Calculated properties

Calculations on SiC (P63mc) (6H polytype, in tension along [2-1-10], other stresses relaxed) with r2SCAN yield an interatomic distance of the most elongated Si-C neighbor pair at 12.5% strain in tension of 2.008 angstrom, an interatomic distance of the most elongated Si-C neighbor pair at 15% strain in tension of 2.036 angstrom, an interatomic distance of the most elongated Si-C neighbor pair at 17.5% strain in tension of 2.065 angstrom, an interatomic distance of the most elongated Si-C neighbor pair at 20% strain in tension of 2.095 angstrom, an interatomic distance of the most elongated Si-C neighbor pair at 22.5% strain in tension of 2.124 angstrom and an interatomic distance of the most elongated Si-C neighbor pair at 25% strain in tension of 2.152 angstrom.